DFT results

Q: What does r²SCAN give for a B_Si substitution at a Si dangling bond backed by two C and one N, near the interface of nitridated SiO2 on 4H-SiC(11-20) (0.7 Å into the 4H-SiC from interface 2) (remark: one site in one model; one charge is only metastable; the same calculation in HSE06 missed its lab check)?
A: The thermodynamic charge-state transition energy (+1/0) measured from the valence band top of 4H-SiC is -1.10 eV, the thermodynamic charge-state transition energy (0/-1) measured from the valence band top of 4H-SiC is 2.91 eV and the thermodynamic charge-state transition energy (-1/-2) measured from the valence band top of 4H-SiC is 3.40 eV.